{"formula": "a single Cu adatom on one layer of pseudomorphic Pd on Cu(111)", "xc": "transition-state theory on PBEsol", "remark": "not checked against measurements; the adatom is metastable, as it's lower once it enters or rearranges the surface; the adatom is partly embedded, or the surface buckles under it; the added element's arrangement is assumed; the prefactor is assumed, and may be tenfold off; only a scale, as the barrier is under 3 kT", "single-path hopping rate in the most favourable direction at 25 °C [s⁻¹]": 3.1e+11, "single-path hopping rate in the most favourable direction at 100 °C [s⁻¹]": 7.1e+11, "single-path hopping rate in the most favourable direction at 250 °C [s⁻¹]": 2e+12, "single-path hopping rate in the most favourable direction at 400 °C [s⁻¹]": 3.7e+12}
{"formula": "isolated Ru adatom on 1 ML pseudomorphic W/Ru(0001)", "xc": "transition-state theory on PBEsol with r²SCAN+rVV10's prefactor", "remark": "not checked against measurements; the added element's arrangement is assumed", "single-path hopping rate in the most favourable direction at 25 °C [s⁻¹]": 370000, "single-path hopping rate in the most favourable direction at 100 °C [s⁻¹]": 9.2e+06, "single-path hopping rate in the most favourable direction at 250 °C [s⁻¹]": 3.5e+08, "single-path hopping rate in the most favourable direction at 400 °C [s⁻¹]": 2.7e+09}